Simulation summary

[r2SCAN ΔSCF on r2SCAN+rVV10 geometries] bare (010)-oriented β-Ga2O3 surface, surface Ga atom (bonded to 3 O, and to C of the adsorbate; 0.1 Å above the adsorbate-free surface's top heavy atom) beside reacted GaEt3 (split into C4H10Ga (on O) and C2H5 (on Ga)), adsorbed at an areal density of 0.73/nm² (remark: its lab check passed, but had no case like this; the surface is metastable, as it has a lower form; its calibration, in a metal, may not carry over; other products may be lower): core-level Ga 2p3/2 binding energy (from the vacuum level of the adsorbate-free surface, calibrated to one measured line) = 1122.64 eV